{"compound": "gaseous IrI(CO)3", "system": "name: tricarbonyliodoiridium", "method": "CCSD(T)//ωB97X-D3(BJ)", "remark": "not checked against measurements; probably a little low, as the bonds to iodine come out too short", "EA (vertical) [eV]": 1.32, "anion VDE [eV]": 2.21}
{"compound": "cyclo[CH2CH2CH2CH2CHCH] adsorbed on Ru(0001)", "method": "optB88-vdW//rev-vdW-DF2", "remark": "the same calculation in rev-vdW-DF2 missed its lab check", "adsorption energy, with more negative values meaning stronger binding [eV]": -1.37, "ΔE_form (ref. CH₄(g) and H₂(g)) [eV]": 3.85}
{"compound": "dried amorphous SiO2, with strained, exposed Si and 1.4 free OH per nm²", "system": "butanethiol adsorbed, 1.45 nm² cell", "method": "HSE06-D3(BJ)//r²SCAN+rVV10", "remark": "not checked against measurements; one patch of a glass that a learned potential made; the slab has a lower form", "molecular E_ads, negative for exothermic adsorption [eV]": -1.27}
{"compound": "4H-SiC", "space_group": "P63mc", "system": "interstitial C, 4H polytype, charge +1, spin 1/2, about C1 symmetry, nucleus: Si with 4 C at 1.83 to 1.87 Å, 1.83 Å from the atom with the most spin", "method": "DD-PBE0 on HSE06 geometries", "spin density integrated over the atom's Voronoi cell [electrons]": 0.019}
{"compound": "Si(111), with one H on each top Si atom", "system": "etch step (*Si)3Si• + PF5(g) → (*Si)3SiF + PF4(g) (the dangling bond taking F from PF5), 1.15 nm² cell", "method": "transition-state theory on rev-vdW-DF2//r²SCAN+rVV10", "remark": "r2SCAN+rVV10 missed its lab check on barriers; semilocal DFT tends to lower or remove radicals' barriers", "log10 of the reaction rate per free site in s⁻¹ from the gas phase at 1 Torr and 25 °C": -3.5, "log10 of the reaction rate per free site in s⁻¹ from the gas phase at 1 Torr and 250 °C": -0.8, "log10 of the reaction rate per free site in s⁻¹ from the gas phase at 1 Torr and 600 °C": 0.8, "common logarithm of the rate coefficient in s⁻¹ for crossing the barrier from the adsorbed state at 25 °C": 4.2, "common logarithm of the rate coefficient in s⁻¹ for crossing the barrier from the adsorbed state at 250 °C": 7.9}
{"compound": "dissociative ionization of gaseous CCl₃O into CCl₃ + O⁺ + 2 e⁻ by electron impact", "system": "parent molecule: trichloromethoxy radical", "method": "B2GP-PLYP-D3(BJ)//ωB97X-D3(BJ)", "remark": "not checked against measurements", "thermochemical threshold at 0 K [eV]": 17.12}
{"compound": "a free-standing (111) film of 4 cation layers cut from cubic (Fm-3m) HfO2", "system": "bare, held to its symmetry", "method": "HSE06 on r²SCAN+rVV10 geometries", "remark": "not checked against measurements; keeps its phase only while its symmetry is held; the k-mesh can miss a band edge", "ionization energy averaged over both surfaces [eV]": 7.90, "mean electron affinity of the two faces [eV]": 2.25, "calculated band-gap energy (counting any surface states) [eV]": 5.65}
{"compound": "SiCl3 adsorbed on Ni(111)", "method": "optB88-vdW//rev-vdW-DF2", "remark": "the same calculation in rev-vdW-DF2 missed its lab check", "formation energy taking HCl(g), SiH₄(g) and H₂(g) as reference states [eV]": -3.85}
{"compound": "Ti₈C₅", "space_group": "R3̄m", "method": "rev-vdW-DF2", "nearest-neighbour C-C distance [angstrom]": 3.032, "shortest carbon-titanium distance [angstrom]": 2.099, "nearest-neighbour Ti-Ti distance [angstrom]": 2.895}
{"compound": "O loss from MoO₃⁺ to give MoO₂⁺ in the gas phase", "method": "ωB97M-V//ωB97X-D3(BJ)", "remark": "not checked against measurements", "reaction energy for dissociation at 0 K [eV]": 3.33}
{"compound": "isolated neutral He–I diatomic system", "system": "lowest-lying state found, central collision (b = 0), energy in the centre-of-mass frame", "method": "scalar-relativistic ωB97M-V", "remark": "not checked against measurements", "minimum approach distance at an energy of 1 eV [angstrom]": 1.972, "minimum approach distance at an energy of 3 eV [angstrom]": 1.637, "minimum approach distance at an energy of 10 eV [angstrom]": 1.269, "minimum approach distance at an energy of 30 eV [angstrom]": 0.971, "minimum approach distance at an energy of 100 eV [angstrom]": 0.700, "minimum approach distance at an energy of 300 eV [angstrom]": 0.4751}
{"compound": "gas-phase dissociative electron attachment e⁻ + ZnMe(SMe) → Zn(SMe) + CH3⁻", "method": "B2GP-PLYP-D3(BJ)//ωB97X-D3(BJ)", "remark": "not checked against measurements", "thermochemical threshold at 0 K [eV]": 3.07}
{"compound": "CaHfO₃ in its perovskite form", "system": "pseudomorphic (001) layer, in-plane strain ε_xx = ε_yy = -3%, P21/m, pseudocubic axes b ≥ a, one domain, constant-strain conditions at 0 K", "method": "GGA-PBEsol", "remark": "not checked against measurements", "large-signal ε_r (E ⊥ film plane, ±1 MV/cm)": 34.9, "P_ind normal to the film (E = 1 MV/cm) [μC/cm2]": 3.00, "stored energy density at an out-of-plane field of 1 MV/cm [J/cm³]": 1.50}
{"compound": "gaseous [La(NEt2)3]2", "method": "PBE0-D3(BJ)", "shortest La–N bond distance between the central atom and a ligand [angstrom]": 2.274, "longest La-N bond length, centre to ligand [angstrom]": 2.575, "intrinsic atomic orbital charge on the central La [e]": 1.07, "net Bader charge on the La center [e]": 2.02, "distance between the two central atoms [angstrom]": 3.844}
{"compound": "AlN (aluminum nitride)", "space_group": "P6₃mc", "system": "ordered substitutional alloy with Ca occupying 1/8 of the Al sites, wurtzite structure, neutral Al7CaN8 cell of symmetry Cm, in tension along [0001], other stresses relaxed", "method": "r2SCAN meta-GGA", "remark": "the cell distorts with no load, and only one orientation of that was followed", "strain perpendicular to both the pulling direction and [1̄21̄0] at 12.2% axial extension [%]": -1.8, "strain perpendicular to both the pulling direction and [1̄21̄0] at 12.5% axial extension [%]": -1.8, "strain perpendicular to both the pulling direction and [1̄21̄0] at 12.8% axial extension [%]": -1.8}
{"compound": "CoAl", "space_group": "Pm-3m", "system": "interstitial C, most stable site, C next to 2 Co and 4 Al, C taken from diamond", "method": "PBEsol on rescaled r²SCAN geometries", "remark": "not checked against measurements; run without spin, though r2SCAN would give the crystal moments", "solution energy E_sol excluding zero-point energy [eV]": 3.48}
{"compound": "[Sb(HO₂)(OH)₅]⁻ + H₂O₂ = [Sb(HO₂)₂(OH)₄]⁻ + H₂O (aqueous)", "system": "ligand, in any protonation state: peroxide", "method": "PBE0-D3(BJ)/SMD//B3LYP-D4 with no outer waters", "remark": "not checked against measurements, and ωB97M-V/SMD's mean absolute error on binding constants is 8.1 log units", "logarithm of the equilibrium constant (log_10 K) at 25 °C": -0.6}
{"compound": "freestanding ZrO₂ membrane with (100) faces and 6 cation layers, derived from the antipolar orthorhombic Pbca polymorph", "system": "orientation given for a 10.1 × 5.3 × 5.1 Å bulk cell, each surface with 1 NH in place of 1 O per 27 Å²", "method": "r²SCAN+rVV10", "remark": "not checked against measurements", "mean bond distance from surface O to its 4 nearest-neighbor cations [angstrom]": 2.20, "mean Bader charge q_B of μ_4-O at the surface [e]": -1.36}
{"compound": "organosilicate glass (SiCOH) with CH3/Si = 2/3 (Si₂₇C₁₈O₄₅H₅₄ model)", "system": "reaction Si-O + H2 → Si-H + H-O of one molecule with one Si-O bond, attack on Si bonded to 4 O, cleaving one typical 1.61 Å bond to O that bridges 2 Si at 145°", "method": "PBE0-D3(BJ) on r²SCAN+rVV10 geometries", "remark": "not checked against measurements; the glass is a bond-switching model", "pre-reactive complex energy relative to the separated reactants (free molecule and empty glass) [eV]": -0.12}
{"compound": "the 180° domain wall on (11-20) in wurtzite Al0.583In0.417N", "system": "the armchair inversion boundary, one random arrangement of 240 sites", "method": "LDA on r²SCAN+rVV10 geometries", "remark": "not checked against measurements", "domain wall formation energy per unit area [mJ/m²]": 279, "mean E_b for domain wall motion by one step, wall kept flat [mJ/m²]": 305}
{"compound": "MgO", "space_group": "Fm-3m", "system": "Gd on Mg's site, in the growth that favours it most, with chemical potentials relative to the elements of -0.45 eV for Gd and 0 eV for Mg", "method": "r²SCAN with HSE06 band edges + a polaron self-interaction correction", "remark": "the guest's 4f shell is frozen; not checked against measurements", "formation energy in the 0 charge state with the Fermi level at the valence band maximum [eV]": 3.59}
{"compound": "alpha-Al2O3", "space_group": "R-3c", "system": "interstitial Rh, net spin 2 μB at charge +1 and 1 μB at charge 0", "method": "HSE06 hybrid DFT", "(+/0) thermodynamic transition level above the valence band edge [eV]": 5.61, "(+/0) thermodynamic transition level below the conduction band edge [eV]": 2.51}
{"compound": "(012) twin boundary in NiSi with the MnP structure", "method": "r2SCAN meta-GGA", "remark": "not checked against measurements; the cut leaves faces that lie above the crystal's plain ones", "work of separation (W_sep) [J/m²]": 2.96}
{"compound": "ZB gallium arsenide", "system": "Ga vacancy (V(Ga)), overall spin moment 2 μB when the defect charge is -1, 1 μB when it is -2", "method": "DD-r²SCAN", "remark": "such values missed their lab check", "vertical emission energy for recombination of a conduction band electron with the defect in charge state -1 [eV]": 0.65, "vertical absorption energy for exciting a valence band electron to the defect at charge -1 [eV]": 0.69}